{"formula": "Sr5In3", "sg": "I4/mcm, No. 140", "case": "neutral vacant In site, Wyckoff position 8h (0.39, 0.89, 0), in the In-rich limit", "xc": "DFT-r2SCAN", "defect formation energy [eV]": 1.18}
{"formula": "Pt5Al3", "sg": "Pbam", "case": "neutral Al vacancy, site 4h at 0.18 0.86 0.5, Al-rich", "xc": "DFT-r2SCAN", "defect formation energy [eV]": 2.04}
{"formula": "Sr2SnS3F2", "sg": "Pnma", "case": "neutral Sn vacancy, Sn-rich", "xc": "DFT-r2SCAN", "defect formation energy [eV]": 2.76}
{"formula": "Tb2Au2In", "sg": "P4/mbm, No. 127", "case": "neutral vacant Tb site, Tb-rich limit", "xc": "DFT-r2SCAN", "defect formation energy [eV]": 3.14}
{"formula": "orthorhombic SrSnO3", "sg": "Pnma, No. 62", "case": "neutral vacant Sr site, Sr-rich limit", "xc": "DFT-r2SCAN", "defect formation energy [eV]": 10.20}
{"formula": "Sc2O", "sg": "I41/amd", "case": "neutral Sc vacancy, Sc-rich", "xc": "DFT-r2SCAN", "defect formation energy [eV]": 1.82}
{"formula": "MnGa3", "sg": "P42/mnm", "case": "neutral Mn vacancy, Mn-rich", "xc": "DFT-r2SCAN", "defect formation energy [eV]": 1.59}
{"formula": "Y2Si3O3N4", "sg": "P-421m", "case": "neutral O vacancy, site 2c at 0 0.5 0.82, O-rich", "xc": "DFT-r2SCAN", "defect formation energy [eV]": 5.60}
{"formula": "La8PTe4S3", "sg": "R-3m, No. 166", "case": "neutral vacant La site, 6c position, (x, y, z) = (0, 0, 0.26), lanthanum-rich environment", "xc": "r²SCAN+rVV10", "defect formation energy [eV]": 2.59}